Calculated properties

crystal; functional; remark; result
a-HfAlON (29.4 at.% Hf, 6.5 at.% Al, 55.1 at.% O and 9 at.% N); r2SCAN+rVV10; a learned potential made the glass; "amorphous limit of thermal conductivity (Cahill–Pohl) at 300 K 0.98 W/mK; κ_min (Cahill-Pohl, high-T limit) 1.1 W/mK; longitudinal speed of sound 5.18 km s⁻¹; transverse speed of sound 2.71 km s⁻¹"
a-SiCaAlON (22.7 at.% Si, 8.7 at.% Ca, 8.3 at.% Al, 47.6 at.% O and 12.7 at.% N); r2SCAN+rVV10; "a learned potential made the glass; this method failed its lab check; its conductivities tend to be low"; "Allen-Feldman thermal conductivity at 100 K 0.452 W/mK; Allen-Feldman thermal conductivity at 150 K 0.650 W/mK; Allen-Feldman thermal conductivity at 200 K 0.789 W/mK; Allen-Feldman thermal conductivity at 250 K 0.888 W/mK; Allen-Feldman thermal conductivity at 400 K 1.06 W/mK; Allen-Feldman thermal conductivity at 500 K 1.11 W/mK"
a-Ge–As–Te–Se (34 at.% Ge, 26 at.% As, 9 at.% Te and 31 at.% Se); r2SCAN+rVV10; a learned potential made the glass; "average Z*(As) -0.10 e; average Z*(Ge) 2.03 e; average Z*(Se) -1.80 e; average Z*(Te) -1.37 e"
amorphous zirconium lanthanum oxide (La/(Zr+La) = 0.46); r2SCAN+rVV10; a learned potential made the glass; "mass density (ρ) 5.823 g/cc; modulus of elasticity in tension 100.093 GPa; average cation coordination number 6.548; bond length averaged over all bonds 2.301 Å; E_form -3.722 eV/atom"
amorphous Hf74Al17Si9 oxide; r2SCAN+rVV10; "a learned potential made the glass; this method failed its lab check; its conductivities tend to be low"; Allen-Feldman thermal conductivity at 600 K 0.978 W/mK
amorphous In92W8 oxide; r2SCAN+rVV10; a learned potential made the glass; mass density (ρ) 7.02 g/cc
amorphous Ge30As25Se45; r2SCAN+rVV10; a learned potential made the glass; "harmonic specific heat at 500 K 0.321 J/(g K); harmonic specific heat at 600 K 0.323 J/(g K)"
amorphous Co–Fe–P alloy (59 at.% Co, 30 at.% Fe and 11 at.% P); r²SCAN; "a learned potential made the glass; some cells are partly ordered"; "harmonic specific heat at 500 K 0.439 J/(g K); harmonic specific heat at 600 K 0.444 J/(g K)"